Simulation summary

reaction Ti(N(CH3)2)2Cl2* → Ti(N(CH3)2)2Cl* + Cl* on Si-terminated C54-TiSi2(111) precovered with 7.3 CH3 per nm², lateral cell area: 1.36 nm² by harmonic transition-state theory on r²SCAN+rVV10//rev-vdW-DF2 (remark: the same calculation in rev-vdW-DF2 missed its lab check on clean surfaces' barriers; the layer has a lower arrangement that the search missed; the surface itself rearranges; counts from the reactant's rearranged layer; the top may be too high, as its layer is in a higher form than the reactant's; may include a further rebuilding of the surface; may be too fast, as any rise to the separated fragments isn't counted) => log10 γ (reaction probability per gas-phase collision with the surface, no blocking by the layer, 300 °C) -18.2
loss of one H atom from adsorbed CH3CH2OH to the Mo(110) surface, leaving CH2CH2OH* and H*, at a C6H6 precoverage of 1.7 per nm², lateral cell area: 1.75 nm² by harmonic transition-state theory on optB88-vdW//rev-vdW-DF2 (remark: the same calculation in rev-vdW-DF2 missed its lab check on clean surfaces' barriers; any barrier to entering the layer is left out) => log10 γ (reaction probability per gas-phase collision with the surface, no blocking by the layer, 300 °C) -3.2
the reaction HI* → H* + I* on Ir(111) precovered with 1.9 (Cp) per nm², 1.61 nm² cell by harmonic transition-state theory on r²SCAN+rVV10//rev-vdW-DF2 (remark: the same calculation in rev-vdW-DF2 missed its lab check on clean surfaces' barriers; the layer has a lower arrangement that the search missed; counts from the reactant's rearranged layer; the top may be too high, as its layer is in a higher form than the reactant's; any barrier to entering the layer is left out; the saddle is mainly another motion than the bond's breaking) => log10 γ (reaction probability per gas-phase collision with the surface, no blocking by the layer, 300 °C) 0.0
Rh(acac)(CO)2_ad → Rh(CH3C(O)CHC(CH2)O)(CO)2_ad + H_ad on rhodium (211) bearing 7.9 preadsorbed O per nm², 1.78 nm² cell, acac: acetylacetonate by harmonic transition-state theory on optB88-vdW//rev-vdW-DF2 (remark: the same calculation in rev-vdW-DF2 missed its lab check on clean surfaces' barriers; the layer rearranges into a higher form than its reference, and a lower one may exist; may be too fast, as any rise to the separated fragments isn't counted) => log10 γ (reaction probability per gas-phase collision with the surface, no blocking by the layer, 300 °C) -0.8
formation of SiH2CH3* and H* from SiH3CH3* on the Co/Si-terminated CoSi(100) slab with CH2CHCH2 preadsorbed at a surface density of 3.4 nm⁻², lateral cell area: 1.17 nm² by harmonic transition-state theory on RPBE//rev-vdW-DF2 (remark: the barrier may be too high, as the path starts above the reactants' lowest state; the layer rearranges into a higher form than its reference, and a lower one may exist) => log10 γ (reaction probability per gas-phase collision with the surface, no blocking by the layer, 300 °C) -10.7
reaction C6H6* → cyclo[CCHCHCHCHCH]* + H* on Si-terminated Mo3Si(110) precovered with 17.7 Si per nm², lateral cell area: 1.35 nm² by harmonic transition-state theory on RPBE//rev-vdW-DF2 (remark: the search may have missed a lower arrangement of the layer) => log10 of the probability of reaction per surface impingement from the gas at 300 °C -13.0
splitting of surface-bound SiH2I2 into adsorbed SiHI2 and one hydrogen adatom on the silicon-terminated (112) face of tetragonal WSi2 precovered with 5.6 iodine atoms per square nanometer, lateral cell area: 1.24 nm² by harmonic transition-state theory on RPBE//rev-vdW-DF2 (remark: the layer has a lower arrangement that the search missed; the barrier may be too high, as the path starts above the reactants' lowest state; the surface itself rearranges; the layer rearranges into a higher form than its reference, and a lower one may exist; may include a further rebuilding of the surface; a lower path, on which other bonds change too, may exist) => log10 γ (reaction probability per gas-phase collision with the surface, no blocking by the layer, 300 °C) -37.5
reaction Cu(hfac)(cod)* → Cu(cod)* + hfac* on Al-terminated θ-CuAl2(001) precovered with 15.9 Al per nm², 1.83 nm² cell, cod: 1,5-cyclooctadiene, hfac: hexafluoroacetylacetonate by harmonic transition-state theory on r²SCAN+rVV10//rev-vdW-DF2 (remark: the same calculation in rev-vdW-DF2 missed its lab check on clean surfaces' barriers; the saddle has no imaginary mode on a rigid slab; may be too fast, as any rise to the separated fragments isn't counted) => log10 of the probability of reaction per surface impingement from the gas at 300 °C 0.0